Calculated properties

Q: What does SCAN give for tetragonal AgTe2Se (I4/mmm, #139)?
A: The V/N is 25.3 Å³/atom.